crystal, symmetry, method, mean imaginary dielectric constant ε₂ due to interband transitions at wavelengths of 800 to 2500 nm
tetragonal ScCoIrB2, I-4m2, r2SCAN, 23
orthorhombic Yb2BeSi3, Fmmm, r2SCAN, 25